Calculated properties

clean W(110), one impact of a neutral 25 eV H atom, incident perpendicular to a 0 K slab, targeted 0.1 Å from the uppermost W atom, undeflected path passing 0.10 Å from a top W atom and 1.48 Å from one 2.1 Å below the top, at the instant of peak force on the projectile by r2SCAN molecular dynamics (remark: one trajectory, not a mean; leaves out the loss to the electrons, which may be larger) => force on the incident particle 123.5 eV/Å, distance from the impinging particle to its closest tungsten neighbor 0.81 Å, depth of the projectile relative to the highest host atom (positive below, negative above) -0.80 Å, kinetic energy of the projectile 0.47 eV
a-Ta2O5 with a surface OH coverage of 4.7 per nm², reaction O-H* + HfCl4 → O-HfCl3* + HCl at a full inhibitor layer of bis(dimethylamino)dimethylsilane (bound by SiMe2(NMe2)2 + H* → SiC4H12N* + C2H7N; 3.1 per nm²), less one molecule per cell,, 1.27 nm² surface unit cell, gas-phase pressure of 10 Pa by transition-state theory on rev-vdW-DF2//r2SCAN+rVV10 (remark: not checked against measurements; one patch of a glass that a learned potential made; other bonds change too; the slab has a lower form; with estimated vibrations) => log10 of the probability of reaction per gas-surface collision at 250 °C -3.6